Relaxed structures from a DFT study of interstitial Ag in B4C (Cm)

They can include metastable forms and reference structures, such as a clean host or a free molecule. Learned potentials proposed many of the starting structures, and made any amorphous part.

A periodic cell (AgB252C63, charge +3), relaxed in r2SCAN with forces of up to 0.12 eV/Å left:
316
Lattice="1.4589 0 13.2618 -10.6971 -8.391 -4.4211 10.6971 -8.391 4.4211" pbc="T T T"
B -8.285 -9.28 -3.079
B -8.307 -7.476 -3.081
B -5.354 -9.763 -2.152
B -5.377 -7.016 -2.153
B -4.474 -11.188 -1.636
B -8.853 -8.361 -1.623
B -4.512 -5.595 -1.639
B -6.252 -11.188 -1.523
B -6.305 -5.594 -1.52
C -5.226 -8.392 -1.328
B -6.566 -8.36 -0.867
B -2.225 -5.605 -0.855
B -2.209 -11.188 -0.843
C -3.546 -11.188 -0.333
C -7.902 -8.379 -0.337
C -3.569 -5.6 -0.348
C -2.644 -13.987 -0.022
B -0.009 -11.188 -0.002
B -4.373 -8.392 0.002
C -2.644 -8.388 -0.022
C -2.68 -2.797 -0.018
B 0.882 -15.336 0.521
B 0.865 -12.622 0.523
B -3.498 -12.548 0.527
B -3.497 -9.828 0.527
B 0.864 -9.753 0.523
B -7.801 -9.707 0.536
B -7.873 -7.021 0.525
B -3.508 -6.957 0.525
B 0.882 -7.04 0.521
B -3.6 -4.259 0.514
B 0.898 -4.166 0.527
B 0.897 -1.427 0.527
B -1.997 -14.885 1.347
B -1.993 -13.087 1.347
B 2.376 -12.088 1.341
B 2.375 -10.287 1.341
B -1.992 -9.288 1.347
B -1.997 -7.489 1.347
B -6.375 -6.492 1.349
B 2.39 -6.508 1.34
B 2.412 -4.704 1.343
B -2.102 -3.802 1.277
B -0.565 -15.854 1.433
B -0.577 -12.096 1.433
B -6.332 -10.276 1.36
B -0.577 -10.28 1.433
B -4.928 -9.295 1.444
B -4.951 -7.483 1.435
B -0.564 -6.52 1.434
B -0.587 -4.746 1.397
B -0.587 -0.847 1.397
B 0.954 -15.343 2.273
B -3.424 -12.562 2.278
B 0.941 -12.606 2.27
B 5.31 -12.563 2.267
B -3.423 -9.813 2.279
B 0.94 -9.768 2.27
B 5.31 -9.812 2.267
B -7.768 -9.743 2.296
B -7.815 -7.015 2.273
B -3.44 -6.971 2.274
B 0.954 -7.031 2.274
B 5.32 -6.968 2.268
B -3.524 -4.241 2.263
B 1.049 -4.191 2.316
B 5.343 -4.221 2.269
B 1.05 -1.401 2.315
Ag -0.715 -2.797 2.571
B -2.555 -13.988 2.793
B 1.812 -11.187 2.788
B -2.554 -8.387 2.794
B 6.185 -8.389 2.782
B 1.843 -5.623 2.798
B 0.017 -11.188 2.903
B -4.35 -8.392 2.91
B 4.392 -8.39 2.901
B 0.037 -5.609 2.9
B -2.789 -2.797 2.907
C 1.071 -13.979 3.094
C -3.299 -11.188 3.101
C 5.425 -11.188 3.084
C -7.683 -8.386 3.108
C 1.071 -8.396 3.094
C -3.342 -5.6 3.104
C 5.471 -5.592 3.093
C 1.197 -2.794 3.187
B -0.271 -13.962 3.57
B -4.634 -11.188 3.595
B 4.079 -11.187 3.559
B -9.017 -8.359 3.615
B -0.271 -8.412 3.57
B 8.473 -8.38 3.566
B -4.684 -5.611 3.584
B 4.131 -5.623 3.556
C -1.607 -13.987 4.084
C -5.98 -11.188 4.092
C 2.75 -11.188 4.086
C -1.607 -8.388 4.084
C 7.128 -8.384 4.074
C -6.018 -5.593 4.088
C 2.794 -5.605 4.084
C -1.954 -2.799 4.225
B 1.933 -13.987 4.416
C 3.666 -13.984 4.394
B -2.433 -11.188 4.422
C -0.703 -11.188 4.396
B 6.269 -11.188 4.408
B -6.806 -8.393 4.431
C -5.076 -8.392 4.399
B 1.933 -8.389 4.416
C 3.665 -8.391 4.394
B -2.463 -5.609 4.413
C -0.727 -5.594 4.365
B 6.324 -5.593 4.423
B 2.137 -2.797 4.413
C 3.78 -2.796 4.419
B 0.416 -2.783 4.741
B -1.565 -12.624 4.947
B 2.789 -12.549 4.943
B -1.565 -9.752 4.947
B 2.79 -9.826 4.943
B 7.097 -9.726 4.935
B -1.567 -7.028 4.934
B 2.823 -6.964 4.946
B 7.189 -7.027 4.946
B -5.935 -9.828 4.953
B -5.944 -6.954 4.95
B 2.893 -4.277 4.958
B -1.652 -4.149 4.955
B -0.043 -15.909 5.734
B 8.595 -10.182 5.698
B -0.044 -6.467 5.736
B -0.124 -4.625 5.686
B -0.123 -0.971 5.681
B 1.371 -14.911 5.841
B 1.352 -13.088 5.85
B 4.286 -13.09 5.758
B -0.057 -12.088 5.764
B 5.678 -12.102 5.834
B -0.058 -10.287 5.764
B 5.678 -10.273 5.834
B -4.426 -9.294 5.767
B 1.352 -9.288 5.85
B 4.286 -9.284 5.757
B -4.43 -7.495 5.767
B 1.37 -7.465 5.841
B 4.321 -7.491 5.771
B 4.364 -3.708 5.781
B -3.006 -12.096 5.854
B -3.007 -10.28 5.854
B -7.379 -9.302 5.861
B -7.384 -7.485 5.86
B -3.011 -6.508 5.851
B 5.746 -6.502 5.856
B -3.049 -4.699 5.871
B 5.768 -4.69 5.865
B 1.441 -3.7 5.856
B 1.446 -1.892 5.859
B -1.489 -12.614 6.693
B 2.862 -12.565 6.693
B -5.861 -9.814 6.7
B -1.49 -9.761 6.693
B 2.863 -9.81 6.693
B 7.173 -9.744 6.684
B -5.864 -6.968 6.697
B -1.472 -7.001 6.686
B 2.881 -6.969 6.694
B 7.258 -7.014 6.695
B -1.527 -4.166 6.712
B 2.927 -4.24 6.717
B 3.744 -13.983 7.212
B -0.617 -11.188 7.212
B -4.985 -8.392 7.214
B 3.744 -8.392 7.212
B -0.606 -5.561 7.208
B 3.779 -2.796 7.234
B 1.949 -13.992 7.322
B -2.41 -11.188 7.325
B 6.204 -11.188 7.31
B -6.779 -8.39 7.327
B 1.949 -8.384 7.322
B 10.735 -8.373 7.32
B -2.419 -5.594 7.328
B 6.347 -5.593 7.331
B 1.989 -2.796 7.36
C -1.35 -14.004 7.505
C -5.726 -11.188 7.525
C 2.991 -11.188 7.514
C -1.352 -8.371 7.505
C 7.356 -8.385 7.526
C -5.74 -5.595 7.519
C 3.013 -5.597 7.529
C -1.377 -2.797 7.525
B 1.651 -11.187 7.997
B -2.694 -8.394 7.994
B 6.013 -8.374 8.005
B 1.679 -5.625 8.036
C 0.319 -11.188 8.509
C -4.033 -8.393 8.501
C 4.679 -8.392 8.509
C 0.329 -5.582 8.497
B -0.494 -13.991 8.838
C 1.236 -13.989 8.815
B -4.855 -11.188 8.844
C -3.123 -11.188 8.815
C 5.554 -11.188 8.817
B -9.224 -8.382 8.827
C -7.496 -8.389 8.816
B -0.494 -8.385 8.838
C 1.236 -8.386 8.815
B 8.235 -8.377 8.834
C 9.971 -8.389 8.785
B -4.868 -5.594 8.835
C -3.133 -5.595 8.817
C 5.621 -5.593 8.819
B -0.496 -2.797 8.848
C 1.239 -2.796 8.828
B 3.84 -11.188 8.85
B 3.891 -5.592 8.852
B 0.376 -15.423 9.364
B -3.978 -12.623 9.363
B 0.375 -12.551 9.365
B 4.722 -12.625 9.371
B -3.978 -9.753 9.363
B 0.375 -9.825 9.365
B 4.722 -9.75 9.371
B 9.043 -9.84 9.377
B -3.991 -7.032 9.36
B 0.376 -6.953 9.364
B 4.753 -7.03 9.371
B 9.13 -6.957 9.354
B -4 -4.158 9.362
B 0.381 -4.231 9.372
B 4.762 -4.157 9.374
B 0.381 -1.362 9.372
B 1.888 -14.891 10.185
B 1.88 -13.09 10.185
B -2.468 -12.088 10.178
B 6.231 -12.09 10.187
B -2.469 -10.288 10.178
B 6.23 -10.286 10.186
B 1.881 -9.285 10.185
B 1.887 -7.484 10.185
B -2.484 -6.491 10.181
B 6.267 -6.489 10.188
B -2.489 -4.691 10.184
B 6.27 -4.691 10.188
B 1.893 -3.698 10.196
B 1.892 -1.895 10.196
B -1.066 -14.899 10.274
B -1.062 -13.083 10.27
B 3.288 -12.097 10.283
B -5.413 -10.277 10.278
B 3.288 -10.278 10.283
B -1.061 -9.293 10.271
B 7.648 -9.287 10.292
B -1.066 -7.477 10.274
B 7.686 -7.477 10.272
B -5.431 -6.5 10.268
B 3.314 -6.499 10.28
B 3.317 -4.683 10.282
B -1.066 -3.706 10.278
B -1.067 -1.888 10.278
B 0.45 -15.409 11.113
B 0.45 -12.565 11.113
B 4.808 -12.611 11.118
B 0.451 -9.81 11.113
B 4.808 -9.765 11.118
B 9.17 -9.819 11.134
B 0.45 -6.966 11.113
B 4.833 -7.017 11.118
B 9.226 -6.985 11.106
B 0.452 -4.22 11.122
B 4.836 -4.17 11.121
B 0.451 -1.373 11.122
B 1.325 -13.988 11.632
B 5.684 -11.188 11.632
B 1.325 -8.387 11.632
B 10.092 -8.425 11.627
B 5.712 -5.593 11.635
B 1.328 -2.796 11.645
B -0.47 -13.987 11.745
B 3.889 -11.188 11.75
B -0.47 -8.389 11.745
B 8.279 -8.391 11.749
B 3.918 -5.594 11.748
B -0.475 -2.797 11.751
C 0.587 -11.188 11.933
C 4.957 -8.389 11.94
C 0.584 -5.594 11.945
B 3.614 -13.976 12.413
B 7.975 -11.188 12.437
B 3.614 -8.399 12.413
B 8.004 -5.591 12.414
B 3.627 -2.797 12.412
C 2.276 -13.983 12.921
C 6.635 -11.188 12.92
C 2.275 -8.392 12.921
C 11.027 -8.403 12.917
C 6.665 -5.592 12.921
C 2.29 -2.796 12.935
C 3.181 -11.188 13.239
C 7.564 -8.39 13.238
B 1.473 -5.602 13.248
C 3.202 -5.595 13.238
B 5.829 -8.39 13.256
B 6.697 -9.827 13.784
B 6.706 -6.953 13.781
B 8.208 -9.293 14.604
B 8.212 -7.493 14.602
B 5.255 -13.078 14.69
B 5.255 -9.298 14.69
B 5.265 -7.485 14.689
B 5.284 -3.707 14.7
C 11.281 -8.39 16.366

A periodic cell (AgB252C63, charge -1), relaxed in r2SCAN:
316
Lattice="1.4589 0 13.2618 -10.6971 -8.391 -4.4211 10.6971 -8.391 4.4211" pbc="T T T"
B -8.299 -9.281 -3.089
B -8.314 -7.484 -3.083
B -5.369 -9.767 -2.141
B -5.373 -7.024 -2.139
B -4.496 -11.19 -1.622
B -8.874 -8.387 -1.639
B -4.5 -5.601 -1.635
B -6.29 -11.189 -1.516
B -6.295 -5.598 -1.517
C -5.24 -8.395 -1.312
B -2.207 -5.607 -0.858
B -2.221 -11.192 -0.835
B -6.585 -8.387 -0.844
C -3.546 -5.612 -0.356
C -3.555 -11.188 -0.326
C -7.927 -8.389 -0.348
C -2.618 -2.809 -0.099
C -2.65 -13.991 -0.013
B -0.024 -11.191 0.018
B -4.375 -8.39 0.013
C -2.646 -8.388 -0.012
B 0.867 -15.335 0.52
B -3.507 -12.554 0.535
B 0.85 -12.621 0.54
B -3.505 -9.826 0.536
B 0.851 -9.756 0.536
B -7.868 -9.747 0.518
B -7.881 -7.027 0.516
B -3.509 -6.951 0.537
B 0.872 -7.036 0.523
B -3.486 -4.242 0.477
B 0.884 -4.16 0.508
B 0.897 -1.431 0.502
B -1.948 -1.889 1.244
B 2.371 -12.091 1.345
B -6.363 -10.284 1.344
B 2.37 -10.287 1.343
B -6.373 -6.495 1.343
B 2.386 -6.498 1.337
B 2.393 -4.699 1.33
B -1.969 -3.709 1.28
B -0.575 -15.883 1.427
B -2.019 -14.913 1.367
B -2.005 -13.102 1.356
B -4.946 -9.295 1.441
B -2 -9.282 1.356
B -4.953 -7.479 1.442
B -2.004 -7.476 1.362
B -0.568 -6.5 1.432
B -0.556 -4.687 1.414
B -0.542 -0.915 1.398
B -0.586 -12.102 1.453
B -0.586 -10.28 1.45
B -3.417 -4.211 2.221
B 0.942 -15.36 2.266
B -3.437 -12.574 2.281
B 0.939 -12.61 2.283
B 5.32 -12.571 2.255
B -7.805 -9.763 2.266
B -3.433 -9.809 2.283
B 0.939 -9.767 2.28
B 5.316 -9.808 2.253
B -7.817 -7.018 2.263
B 0.952 -7.017 2.269
B 5.32 -6.964 2.269
B -3.456 -6.946 2.299
B 0.966 -4.176 2.254
B 5.325 -4.22 2.277
B 0.969 -1.418 2.25
B -2.478 -2.767 2.649
B -2.576 -14.008 2.798
B 1.822 -11.187 2.795
B -2.563 -8.381 2.799
B 6.195 -8.384 2.771
B 1.83 -5.596 2.782
B 0.019 -11.19 2.917
B -4.358 -8.386 2.914
B 4.4 -8.388 2.9
B 0.035 -5.595 2.894
C 1.068 -13.989 3.098
C -3.299 -11.19 3.103
C 5.45 -11.192 3.052
C -7.675 -8.393 3.095
C 1.079 -8.388 3.097
C -3.365 -5.564 3.132
C 5.455 -5.594 3.101
C 1.171 -2.798 3.055
B 8.498 -8.357 3.542
B -0.16 -2.782 3.503
B -0.276 -13.981 3.572
B -4.643 -11.193 3.574
B 4.118 -11.185 3.563
B -9.015 -8.381 3.571
B -0.262 -8.412 3.57
B 4.115 -5.6 3.581
B -4.706 -5.466 3.72
C 7.159 -8.358 4.034
C -1.473 -2.766 4.015
C -1.613 -13.98 4.079
C -5.983 -11.182 4.075
C 2.781 -11.184 4.08
C -1.599 -8.411 4.077
C -6.069 -5.668 4.098
C 2.772 -5.592 4.076
B 6.352 -11.186 4.339
B 1.944 -13.982 4.414
C 3.678 -13.985 4.394
B -2.432 -11.192 4.425
C -0.699 -11.193 4.404
B -6.812 -8.409 4.425
C -5.075 -8.407 4.403
B 1.95 -8.391 4.418
C 3.678 -8.38 4.394
B -2.424 -5.634 4.425
C -0.688 -5.616 4.388
B 6.318 -5.597 4.431
B 1.975 -2.796 4.41
C 3.698 -2.795 4.4
B 7.245 -9.741 4.844
B -1.561 -12.627 4.949
B 2.824 -12.547 4.944
B -5.934 -9.837 4.944
B -1.554 -9.761 4.949
B 2.834 -9.823 4.949
B -1.536 -7.06 4.94
B -5.942 -6.992 4.948
B 2.818 -6.952 4.943
B -1.477 -4.203 4.936
B 2.832 -4.233 4.941
B 7.18 -7.037 4.96
B 5.798 -10.242 5.703
B -0.052 -15.867 5.753
B 1.371 -14.888 5.84
B 1.377 -13.073 5.846
B 4.333 -13.083 5.759
B -0.047 -12.092 5.765
B 5.763 -12.085 5.78
B -0.043 -10.293 5.767
B -4.426 -9.307 5.766
B 1.383 -9.305 5.85
B 4.35 -9.269 5.754
B -4.425 -7.516 5.768
B 1.381 -7.491 5.847
B 4.324 -7.479 5.769
B -0.031 -6.518 5.762
B -0.021 -4.711 5.778
B 1.388 -3.703 5.843
B 4.336 -3.694 5.765
B 1.379 -1.885 5.838
B -0.04 -0.882 5.76
B -3.001 -12.093 5.86
B -2.998 -10.284 5.859
B -7.378 -9.316 5.853
B -7.381 -7.503 5.863
B -2.972 -6.569 5.857
B 5.739 -6.503 5.863
B 5.748 -4.689 5.86
B -3.004 -4.826 5.974
B 7.351 -9.722 6.561
B -1.482 -12.609 6.696
B 2.895 -12.557 6.694
B -5.862 -9.824 6.695
B -1.479 -9.776 6.697
B 2.905 -9.813 6.701
B -1.451 -7.051 6.698
B 7.208 -7.064 6.739
B -5.863 -7 6.699
B 2.886 -6.964 6.69
B -1.459 -4.205 6.708
B 2.897 -4.215 6.688
B 6.339 -11.089 7.103
B 3.749 -13.998 7.211
B -0.6 -11.192 7.215
B -4.986 -8.409 7.213
B 3.758 -8.364 7.241
B -0.575 -5.622 7.218
B 3.769 -2.793 7.206
B 1.959 -13.981 7.313
B -2.399 -11.191 7.329
B -6.782 -8.405 7.321
B 1.966 -8.396 7.318
B 10.72 -8.395 7.311
B 6.329 -5.605 7.337
B 1.973 -2.794 7.31
B -2.358 -5.647 7.361
C -1.355 -13.98 7.519
C -5.719 -11.183 7.532
C 3.026 -11.191 7.529
C 7.249 -8.456 7.526
C -1.345 -8.41 7.528
C 3.027 -5.58 7.516
C -1.374 -2.803 7.504
C -5.757 -5.686 7.584
B 1.697 -11.182 8.031
B -2.692 -8.407 7.998
B 1.695 -5.608 8.004
B 5.849 -8.909 8.077
C 5.544 -10.446 8.353
C 0.342 -11.188 8.508
C -4.031 -8.402 8.502
C 0.358 -5.611 8.509
C 4.598 -8.244 8.571
B -0.491 -13.983 8.841
C 1.241 -13.985 8.813
B -4.852 -11.187 8.847
C -3.119 -11.19 8.824
B 4.045 -11.184 8.787
B -9.221 -8.387 8.825
C -7.493 -8.383 8.808
C 1.247 -8.395 8.822
B 8.192 -8.386 8.812
C 9.983 -8.373 8.798
C -3.115 -5.618 8.827
C 5.616 -5.569 8.83
B -0.491 -2.8 8.823
C 1.245 -2.798 8.797
B -0.483 -8.4 8.851
B -4.856 -5.619 8.855
B 3.877 -5.551 8.856
Ag 7.258 -11.426 9.122
B 9.176 -9.774 9.342
B 9.128 -6.954 9.347
B 0.387 -1.36 9.347
B 0.386 -15.418 9.364
B -3.982 -12.623 9.369
B 0.374 -12.547 9.367
B -3.978 -9.756 9.371
B 0.382 -9.831 9.374
B 4.632 -9.579 9.415
B -3.984 -7.047 9.374
B 0.391 -6.966 9.375
B 4.744 -6.954 9.363
B -3.988 -4.17 9.355
B 0.393 -4.238 9.35
B 4.761 -4.136 9.372
B 4.722 -12.745 9.46
B 1.897 -14.886 10.186
B 1.876 -13.079 10.17
B -2.478 -12.09 10.192
B -2.475 -10.29 10.194
B 1.886 -9.303 10.195
B 1.898 -7.491 10.195
B -2.479 -6.506 10.192
B 6.263 -6.471 10.188
B -2.477 -4.705 10.179
B 6.268 -4.677 10.193
B 1.897 -3.688 10.172
B 1.893 -1.898 10.169
B -1.061 -14.895 10.271
B -1.064 -13.081 10.278
B 3.301 -12.119 10.254
B -5.423 -10.277 10.275
B 3.284 -10.305 10.279
B 6.181 -10.082 10.307
B -1.059 -9.301 10.283
B 7.682 -9.22 10.329
B -1.058 -7.488 10.28
B 7.694 -7.445 10.267
B -5.427 -6.512 10.284
B 3.309 -6.465 10.289
B 3.316 -4.656 10.285
B -1.052 -3.714 10.252
B -1.057 -1.888 10.252
B 6.12 -12.458 10.432
B 0.46 -15.405 11.11
B 0.449 -12.563 11.115
B 0.45 -9.816 11.123
B 9.217 -9.799 11.106
B 0.458 -6.973 11.119
B 4.826 -6.991 11.115
B 9.22 -6.952 11.103
B 0.469 -4.222 11.094
B 4.834 -4.155 11.122
B 0.462 -1.374 11.094
B 4.676 -12.671 11.21
B 4.756 -9.756 11.155
B 1.328 -13.978 11.631
B 5.669 -11.23 11.637
B 1.327 -8.397 11.638
B 10.094 -8.377 11.625
B 5.705 -5.579 11.635
B 1.337 -2.796 11.612
B 8.305 -8.361 11.749
B 3.912 -5.579 11.748
B -0.449 -2.808 11.703
B -0.469 -13.988 11.75
B 3.867 -11.197 11.775
B -0.467 -8.392 11.755
C 0.578 -11.191 11.949
C 0.596 -5.59 11.933
C 4.934 -8.355 11.966
B 3.603 -13.958 12.439
B 7.976 -11.185 12.411
B 3.597 -8.389 12.431
B 7.995 -5.591 12.408
B 3.63 -2.801 12.402
C 2.257 -13.971 12.931
C 6.642 -11.189 12.925
C 2.26 -8.4 12.935
C 11.039 -8.383 12.915
C 6.66 -5.585 12.922
C 2.289 -2.798 12.903
C 3.158 -11.184 13.249
C 7.565 -8.378 13.23
C 3.197 -5.597 13.233
B 5.827 -8.379 13.259
B 1.468 -5.598 13.253
B 6.7 -9.821 13.774
B 6.703 -6.947 13.782
B 8.213 -9.286 14.59
B 8.211 -7.486 14.594
B 5.262 -13.087 14.69
B 5.258 -9.295 14.687
B 5.265 -7.48 14.695
B 5.271 -3.706 14.694
C 11.304 -8.396 16.347

A periodic cell (AgB252C63, net moment 1 μB), relaxed in r2SCAN:
316
Lattice="1.4589 0 13.2618 -10.6971 -8.391 -4.4211 10.6971 -8.391 4.4211" pbc="T T T"
B -8.275 -9.102 -3.132
B -8.349 -7.391 -3.062
B -5.328 -9.727 -2.15
B -5.375 -7.009 -2.146
B -4.456 -11.183 -1.637
B -8.899 -8.345 -1.629
B -4.503 -5.589 -1.63
B -6.216 -11.184 -1.481
B -6.297 -5.584 -1.517
C -5.217 -8.372 -1.304
B -6.577 -8.404 -0.873
B -2.237 -5.603 -0.851
B -2.197 -11.189 -0.842
C -7.922 -8.39 -0.358
C -3.53 -11.19 -0.327
C -3.568 -5.595 -0.33
B -0.028 -16.757 -0.007
C -2.634 -13.987 -0.009
B -0.006 -11.191 -0.003
B -4.37 -8.387 0.014
C -2.646 -8.396 -0.021
B -0.056 -5.633 -0.009
C -2.654 -2.799 -0.023
B 0.842 -15.311 0.522
B -3.499 -12.557 0.534
B 0.869 -12.619 0.522
B -7.881 -9.751 0.523
B -3.504 -9.832 0.531
B 0.866 -9.764 0.521
B 0.817 -7.082 0.521
B -7.875 -7.031 0.517
B -3.515 -6.955 0.534
B -3.521 -4.234 0.527
B 0.8 -4.21 0.504
B 0.835 -1.403 0.504
B 2.379 -12.086 1.343
B 2.379 -10.289 1.344
B -2.023 -7.504 1.345
B -6.373 -6.496 1.342
B 2.342 -4.941 1.315
B -2.019 -3.701 1.346
B -2.009 -1.899 1.348
B -0.59 -15.849 1.431
B -2.001 -14.879 1.357
B -1.994 -13.086 1.355
B -0.574 -12.1 1.433
B -6.372 -10.287 1.355
B -0.577 -10.284 1.433
B -4.952 -9.303 1.437
B -2.001 -9.296 1.351
B -4.955 -7.486 1.439
B 2.304 -6.635 1.374
B -0.621 -6.54 1.425
B -0.624 -4.718 1.427
B -0.595 -0.892 1.429
Ag 2.525 -2.855 1.737
B 0.91 -15.324 2.28
B -3.433 -12.564 2.28
B 0.942 -12.605 2.271
B 5.323 -12.554 2.274
B -7.81 -9.766 2.276
B -3.438 -9.817 2.278
B 0.937 -9.778 2.272
B 5.324 -9.816 2.275
B 0.867 -7.073 2.284
B -7.809 -7.018 2.269
B -3.444 -6.973 2.28
B 5.339 -6.958 2.285
B 0.84 -4.255 2.303
B 5.46 -4.283 2.315
B -3.452 -4.221 2.275
B 0.875 -1.364 2.299
B -2.559 -13.984 2.802
B 1.817 -11.189 2.79
B -2.568 -8.395 2.796
B 6.196 -8.392 2.791
B 1.74 -5.671 2.823
B -2.588 -2.799 2.791
B 0.019 -11.192 2.898
B -4.361 -8.397 2.907
B 4.407 -8.394 2.907
B -0.037 -5.645 2.914
C 1.061 -13.964 3.109
C -3.307 -11.189 3.106
C 5.449 -11.187 3.102
C -7.68 -8.391 3.1
C 1.054 -8.429 3.116
C -3.314 -5.596 3.103
C 5.557 -5.626 3.132
B 4.095 -5.39 3.13
C 0.974 -2.796 3.187
B -0.278 -13.967 3.59
B -4.65 -11.195 3.577
B 4.104 -11.179 3.574
B -9.023 -8.391 3.573
B -0.283 -8.414 3.596
B 8.469 -8.382 3.57
B -4.657 -5.595 3.574
B -0.361 -2.805 3.635
C 2.83 -5.583 3.989
C -1.615 -13.986 4.093
C -5.988 -11.19 4.09
C 2.766 -11.185 4.08
C -1.624 -8.391 4.087
C 7.139 -8.391 4.089
C -5.993 -5.593 4.081
C -1.691 -2.799 4.108
B 1.943 -13.983 4.42
C 3.676 -13.983 4.393
B -2.435 -11.188 4.423
C -0.7 -11.189 4.391
B 6.311 -11.187 4.423
B -6.812 -8.392 4.421
C -5.082 -8.392 4.398
B 1.959 -8.378 4.413
C 3.688 -8.38 4.387
B -2.454 -5.6 4.431
C -0.731 -5.605 4.401
B 6.328 -5.617 4.449
C 3.705 -2.791 4.418
B 1.928 -2.803 4.465
B -1.559 -12.623 4.946
B 2.815 -12.546 4.942
B -1.562 -9.753 4.945
B 2.82 -9.817 4.938
B 7.185 -9.751 4.946
B -5.941 -6.953 4.942
B 2.864 -6.915 4.893
B 2.831 -4.258 4.911
B -5.937 -9.829 4.95
B -1.573 -7.035 4.951
B 7.201 -7.035 4.966
B -1.586 -4.165 4.958
B -0.053 -15.884 5.765
B 1.373 -14.897 5.849
B 1.374 -13.076 5.85
B 4.321 -13.085 5.761
B -0.044 -12.085 5.756
B -0.043 -10.282 5.756
B -4.428 -9.29 5.768
B 1.38 -9.286 5.844
B 4.326 -9.283 5.757
B -4.433 -7.49 5.762
B 1.392 -7.46 5.827
B 4.335 -7.482 5.753
B -0.05 -6.492 5.754
B -0.059 -4.691 5.761
B 4.33 -3.704 5.767
B -0.057 -0.905 5.767
B -3 -12.098 5.857
B 5.735 -12.094 5.853
B -3.002 -10.279 5.856
B 5.738 -10.276 5.853
B -7.382 -9.299 5.857
B -7.382 -7.479 5.851
B -3.011 -6.508 5.864
B 5.753 -6.506 5.866
B -3.017 -4.692 5.868
B 5.751 -4.69 5.859
B 1.379 -3.72 5.858
B 1.371 -1.891 5.867
B -1.474 -12.61 6.689
B 2.889 -12.56 6.691
B -5.867 -9.807 6.703
B -1.477 -9.767 6.69
B 2.893 -9.805 6.685
B 7.252 -9.764 6.695
B -5.866 -6.961 6.691
B -1.48 -7.018 6.693
B 2.9 -6.956 6.67
B 7.266 -7.016 6.709
B -1.493 -4.173 6.699
B 2.894 -4.228 6.683
B 3.761 -13.984 7.207
B -0.598 -11.187 7.202
B -4.989 -8.38 7.21
B 3.765 -8.383 7.2
B -0.611 -5.593 7.208
B 3.762 -2.801 7.216
B 1.969 -13.986 7.32
B -2.389 -11.195 7.313
B 6.325 -11.187 7.322
B -6.79 -8.374 7.321
B 1.975 -8.379 7.309
B 10.694 -8.358 7.332
B -2.409 -5.596 7.331
B 6.342 -5.593 7.333
B 1.971 -2.803 7.328
C -1.34 -13.981 7.514
C -5.715 -11.185 7.539
C 3.024 -11.182 7.512
C -1.325 -8.394 7.508
C 7.391 -8.394 7.528
C -5.736 -5.588 7.52
C 3.026 -5.593 7.518
C -1.36 -2.798 7.521
B 1.682 -11.182 7.985
B -2.667 -8.355 7.971
B 6.044 -8.384 7.991
B 1.681 -5.598 7.984
C 0.346 -11.188 8.494
C 4.707 -8.387 8.5
C -4.004 -8.336 8.463
C 0.342 -5.593 8.494
B -0.476 -13.984 8.836
C 1.254 -13.987 8.813
C -3.11 -11.189 8.791
B 3.886 -11.185 8.839
C 5.616 -11.186 8.817
B -4.792 -11.12 8.828
C -7.535 -8.353 8.801
B -0.469 -8.39 8.831
C 1.258 -8.382 8.806
C 9.984 -8.385 8.823
B -4.864 -5.582 8.841
C -3.13 -5.585 8.82
B 3.89 -5.593 8.841
C 5.621 -5.593 8.826
B -0.488 -2.799 8.839
C 1.246 -2.801 8.817
B 8.253 -8.389 8.851
B -3.856 -9.705 9.314
B 0.388 -15.421 9.362
B -3.947 -12.631 9.361
B 4.757 -12.622 9.364
B 0.399 -12.549 9.357
B 0.401 -9.825 9.353
B 9.117 -9.824 9.379
B 4.758 -9.748 9.364
B -3.988 -7.013 9.364
B 0.392 -6.953 9.359
B 4.76 -7.03 9.366
B 9.13 -6.953 9.374
B 0.384 -4.236 9.361
B 4.762 -4.158 9.375
B -3.988 -4.149 9.365
B 0.384 -1.362 9.363
B 1.897 -14.884 10.181
B 1.9 -13.086 10.18
B -2.428 -12.072 10.166
B 6.265 -12.087 10.188
B -2.427 -10.28 10.183
B 6.265 -10.285 10.188
B -5.263 -9.935 10.153
B 1.903 -9.287 10.175
B 1.898 -7.489 10.181
B -2.48 -6.49 10.183
B 6.266 -6.493 10.193
B -2.482 -4.688 10.185
B 6.27 -4.695 10.196
B 1.89 -3.7 10.185
B 1.89 -1.897 10.185
B -1.056 -14.891 10.267
B -1.037 -13.072 10.265
B 3.316 -12.095 10.271
B 3.317 -10.277 10.272
B -1.031 -9.3 10.262
B 7.684 -9.294 10.287
B -1.054 -7.486 10.263
B 7.688 -7.479 10.284
B -5.435 -6.474 10.277
B 3.318 -6.505 10.272
B 3.315 -4.686 10.28
B -1.061 -3.705 10.27
B -1.061 -1.889 10.269
B 0.456 -15.402 11.108
B 0.466 -12.561 11.106
B 4.829 -12.606 11.113
B 0.47 -9.816 11.101
B 4.829 -9.764 11.115
B 9.204 -9.812 11.121
B 0.453 -6.976 11.104
B 4.83 -7.021 11.117
B 9.212 -6.968 11.119
B 0.45 -4.223 11.109
B 4.833 -4.175 11.129
B 0.451 -1.373 11.111
B 1.332 -13.98 11.623
B 5.705 -11.186 11.633
B 1.331 -8.399 11.619
B 10.083 -8.392 11.634
B 5.704 -5.6 11.643
B 1.317 -2.798 11.622
B -0.462 -13.983 11.746
B 3.908 -11.187 11.743
B -0.463 -8.396 11.737
B 3.898 -5.613 11.747
B -0.473 -2.798 11.743
B 8.285 -8.389 11.752
C 0.598 -11.187 11.928
C 4.957 -8.393 11.948
C 0.559 -5.604 11.923
B 3.616 -13.972 12.413
B 7.994 -11.184 12.416
B 3.611 -8.403 12.419
B 8.015 -5.607 12.411
B 3.613 -2.81 12.358
C 2.274 -13.97 12.913
C 6.656 -11.186 12.92
C 2.265 -8.417 12.909
C 11.033 -8.393 12.922
C 6.679 -5.616 12.905
C 2.273 -2.807 12.908
C 3.188 -11.19 13.236
C 7.565 -8.396 13.24
C 3.136 -5.648 13.224
B 5.831 -8.394 13.269
B 6.709 -9.831 13.788
B 6.707 -6.961 13.791
B 8.215 -9.295 14.605
B 8.216 -7.494 14.6
B 5.267 -13.062 14.695
B 5.269 -9.313 14.7
B 5.255 -7.509 14.713
B 5.393 -4.313 14.851
C 11.27 -8.384 16.353
